Simulation summary

* magnesium nickel silver boride (Mg2Ni4Ag6B) (space group Fd-3m): DFT-PBE unit-cell edge length a 11.65 Å
* mercury zinc telluride (Hg2ZnTe3) (space group Imm2), biaxially strained by +0.75% in the (010) plane: Stillinger-Weber (force field) (remark: without LO-TO splitting) highest optical phonon frequency at Γ 257 cm⁻¹